With r2SCAN shifted to the HSE06 gap, we obtain for wülfingite (Zn(OH)₂) a n_∞ of 1.57, an electronic dielectric constant of 2.46, a 589 nm refractive index of 1.58, a long-wavelength Δn of 0.004, a Δn at 589 nm of 0.002 and an Abbe's number of 48. Experimentally, Zn(OH)2 (P212121) has a refractive index of 1.5796 (at 589 nm, greatest principal value).

Calculations on EuZnIO₆ (#149) with r2SCAN shifted to the HSE06 gap yield a n_∞ of 2.01, an electronic dielectric constant of 4.05, a 589 nm refractive index of 2.19, a long-wavelength Δn of 0.075, a Δn at 589 nm of 0.144 and an Abbe's number of 3.6.

With r2SCAN shifted to the HSE06 gap, we obtain for AgCmS₂ (#14) a n_∞ of 2.81, an electronic dielectric constant of 7.89, a 589 nm refractive index of 3.11, a long-wavelength Δn of 0.087, a Δn at 589 nm of 0.131 and a lowest photon energy with direct absorption coefficient α_dir ≥ 1 μm⁻¹ of 2.60 eV.

Calculations on CoPdBr₄ (#15) with r2SCAN+U+rVV10 shifted to the HSE06 gap yield a n_∞ of 2.21, an electronic dielectric constant of 4.87, a 589 nm refractive index of 2.37, a long-wavelength Δn of 0.368, a Δn at 589 nm of 0.480 and a lowest photon energy with direct absorption coefficient α_dir ≥ 1 μm⁻¹ of 2.54 eV.

Calculations on KZnPuS₃ (#63) with r2SCAN+rVV10 shifted to the HSE06 gap yield a n_∞ of 2.17, an electronic dielectric constant of 4.70, a 589 nm refractive index of 2.28, a long-wavelength Δn of 0.208, a Δn at 589 nm of 0.305 and a lowest photon energy with direct absorption coefficient α_dir ≥ 1 μm⁻¹ of 2.79 eV.

Calculations on Rb(H₂Se)(SeH) (#36) with r2SCAN+rVV10 shifted to the HSE06 gap yield a n_∞ of 1.88, an electronic dielectric constant of 3.54, a 589 nm refractive index of 1.95, a long-wavelength Δn of 0.037, a Δn at 589 nm of 0.035 and an Abbe's number of 18.

Calculations on La₃MnWO₆S₃ (#176) with r2SCAN shifted to the HSE06 gap yield a n_∞ of 2.87, an electronic dielectric constant of 8.27, a 589 nm refractive index of 2.84, a long-wavelength Δn of 0.840, a Δn at 589 nm of 0.724 and a lowest photon energy with direct absorption coefficient α_dir ≥ 1 μm⁻¹ of 0.82 eV.

Calculations on Sr₅Ag₂F₁₂ (#12) with r2SCAN shifted to the HSE06 gap yield a n_∞ of 1.51, an electronic dielectric constant of 2.27, a 589 nm refractive index of 1.52, a long-wavelength Δn of 0.006, a Δn at 589 nm of 0.007 and an Abbe's number of 71.

With r2SCAN shifted to the HSE06 gap, we obtain for Tl₂OsF₆ (#164) a n_∞ of 1.80, an electronic dielectric constant of 3.23, a 589 nm refractive index of 1.83, a long-wavelength Δn of 0.033, a Δn at 589 nm of 0.040 and a lowest photon energy with direct absorption coefficient α_dir ≥ 1 μm⁻¹ of 3.69 eV.

Calculations on C₈H₁₄N₄O₄S₂Zn (#15) with r2SCAN+rVV10 shifted to the HSE06 gap yield a n_∞ of 1.70, an electronic dielectric constant of 2.90, a 589 nm refractive index of 1.74, a long-wavelength Δn of 0.058, a Δn at 589 nm of 0.071 and an Abbe's number of 28.

Calculations on Cs2NiO2 (I4/mmm) with r2SCAN+U+rVV10 shifted to the HSE06 gap yield a n_∞ of 1.79, an electronic dielectric constant of 3.19, a 589 nm refractive index of 1.83, a long-wavelength Δn of 0.228, a Δn at 589 nm of 0.271 and an Abbe's number of 23.

With r2SCAN shifted to the HSE06 gap + SOC, we obtain for KTlCu₂Cl₄ (#23) a n_∞ of 1.92, an electronic dielectric constant of 3.69, a 589 nm refractive index of 1.98, a long-wavelength Δn of 0.015, a Δn at 589 nm of 0.014 and an Abbe's number of 19.

With r2SCAN shifted to the HSE06 gap, we obtain for Ba₃PdSn₂O₉ (#164) a n_∞ of 2.40, an electronic dielectric constant of 5.76, a 589 nm refractive index of 2.71, a long-wavelength Δn of 0.014, a Δn at 589 nm of 0.023 and a lowest photon energy with direct absorption coefficient α_dir ≥ 1 μm⁻¹ of 1.90 eV.

Calculations on C₁₄H₁₆BrNO₄ (#4) with r2SCAN+rVV10 shifted to the HSE06 gap yield a n_∞ of 1.78, an electronic dielectric constant of 3.16, a 589 nm refractive index of 1.85, a long-wavelength Δn of 0.234, a Δn at 589 nm of 0.308 and an Abbe's number of 12.

With r2SCAN shifted to the HSE06 gap, we obtain for ScSnF7 (P21) a n_∞ of 1.50, an electronic dielectric constant of 2.24, a 589 nm refractive index of 1.51, a long-wavelength Δn of 0.020, a Δn at 589 nm of 0.021 and an Abbe's number of 74.

Calculations on CsRb2Tl3F6 (C2/m) with r2SCAN shifted to the HSE06 gap yield a n_∞ of 1.73, an electronic dielectric constant of 3.00, a 589 nm refractive index of 1.77, a long-wavelength Δn of 0.022, a Δn at 589 nm of 0.028 and an Abbe's number of 28.

With r2SCAN+rVV10 shifted to the HSE06 gap, we obtain for BaLa₂PtTe₅ (#127) a n_∞ of 3.30, an electronic dielectric constant of 10.9, a 589 nm refractive index of 3.68, a long-wavelength Δn of 0.232, a Δn at 589 nm of 0.510 and a lowest photon energy with direct absorption coefficient α_dir ≥ 1 μm⁻¹ of 1.31 eV.

With r2SCAN+rVV10 shifted to the HSE06 gap, we obtain for PuHBr₄ (#2) a n_∞ of 1.83, an electronic dielectric constant of 3.36, a 589 nm refractive index of 1.87, a long-wavelength Δn of 0.163, a Δn at 589 nm of 0.176 and an Abbe's number of 28.

With r2SCAN shifted to the HSE06 gap, we obtain for Cs₂Be₂O₃ (#14) a n_∞ of 1.62, an electronic dielectric constant of 2.62, a 589 nm refractive index of 1.64, a long-wavelength Δn of 0.022, a Δn at 589 nm of 0.025 and an Abbe's number of 46.

Calculations on Cs₂Rb₂CdP₂ (#166) with r2SCAN+rVV10 shifted to the HSE06 gap yield a n_∞ of 2.28, an electronic dielectric constant of 5.22, a 589 nm refractive index of 2.82, a long-wavelength Δn of 0.461, a Δn at 589 nm of 0.873 and a lowest photon energy with direct absorption coefficient α_dir ≥ 1 μm⁻¹ of 2.10 eV.

With r2SCAN+U shifted to the HSE06 gap, we obtain for Na₄CoO₃ (#9) a n_∞ of 1.73, an electronic dielectric constant of 2.99, a 589 nm refractive index of 1.80, a long-wavelength Δn of 0.035, a Δn at 589 nm of 0.035 and an Abbe's number of 13.

With r2SCAN+U shifted to the HSE06 gap, we obtain for FeNb₃(PO₄)₆ (#146) a n_∞ of 1.79, an electronic dielectric constant of 3.21, a 589 nm refractive index of 1.84, a long-wavelength Δn of 0.015, a Δn at 589 nm of 0.017 and an Abbe's number of 23.

Calculations on RhTaO₄ (#13) with r2SCAN shifted to the HSE06 gap yield a n_∞ of 2.50, an electronic dielectric constant of 6.27, a 589 nm refractive index of 2.66, a long-wavelength Δn of 0.060, a Δn at 589 nm of 0.076 and a lowest photon energy with direct absorption coefficient α_dir ≥ 1 μm⁻¹ of 2.85 eV.

Calculations on CsNiHfS₃ (#2) with r2SCAN shifted to the HSE06 gap yield a n_∞ of 2.59, an electronic dielectric constant of 6.69, a 589 nm refractive index of 2.48, a long-wavelength Δn of 0.612, a Δn at 589 nm of 1.029 and a lowest photon energy with direct absorption coefficient α_dir ≥ 1 μm⁻¹ of 1.57 eV.